DFT results

## HfZrO4 (space group Pc), Y on Zr's site, net spin 1 μB at charge 0 and 0 μB at charge -1
DD-r2SCAN results
remark: the same atoms are lower as another defect; the host also self-traps holes; from an extrapolated curve; such barriers missed their lab check, and real ones can be far lower
classical thermal barrier for hole capture from the 1D configuration-coordinate model, starting charge state -1: 0.00 eV
Eb (Marcus), hole capture, q = -1: 0.01 eV

## monoclinic HfO₂, Mg replacing Hf paired with a H interstitial, spin state with total moment 0 μB for defect charge +1 and 1 μB for defect charge 0
DD-r2SCAN results
remark: one charge is never the lowest (negative U); one vibration describes it poorly; the host also self-traps holes; such barriers missed their lab check, and real ones can be far lower
classical thermal barrier for hole capture from the 1D configuration-coordinate model, starting charge state 0: 0.32 eV